At the rev-vdW-DF2 level, SiH3SiH2SiH2 adsorbed on Ru/Si-terminated CsCl-type RuSi(110) precovered with 6.2 CO per nm² (0.97 nm² cell) shows a net Bader charge of the adsorbate of 0.16 e, a change in surface work function after adsorption of -0.44 eV and a highest harmonic vibrational frequency of the adsorbate of 2185 cm⁻¹.

At the rev-vdW-DF2 level, atomic Cl adsorbed on Si-terminated Mo3Si(110) precovered with 8.9 O per nm² (1.35 nm² cell) (remark: the surface itself rearranges; the layer has a lower arrangement that the search missed) shows a net Bader charge of the adsorbate of -0.73 e, a change in surface work function after adsorption of 0.13 eV and a highest harmonic vibrational frequency of the adsorbate of 333 cm⁻¹.

At the rev-vdW-DF2 level, SiH$_{2}$I adsorbed on the Ni/Si-terminated (111) surface of NiSi precovered with 1.9 dmap per nm² (1.54 nm² cell, dmap: 1-dimethylamino-2-propoxide) (remark: the layer has a lower arrangement that the search missed) shows a net Bader charge of the adsorbate of -0.30 e, a change in surface work function after adsorption of 0.84 eV and a highest harmonic vibrational frequency of the adsorbate of 2123 cm⁻¹.

According to rev-vdW-DF2, atomic H adsorbed on Si-terminated PtSi(011) (axes b < a < c) precovered with 10.1 F per nm² (1.58 nm² cell) (remark: the surface itself rearranges; the layer rearranges into a lower form than its reference; the layer has a lower arrangement that the search missed; may include a further rebuilding of the surface) has a net Bader charge of the adsorbate of 0.02 e, a change in surface work function after adsorption of -0.02 eV and a highest harmonic vibrational frequency of the adsorbate of 2134 cm⁻¹.